{"formula": "NbNiGe", "sg": "#186", "xc": "HSE06 hybrid DFT", "heat of formation [eV atom⁻¹]": -0.51}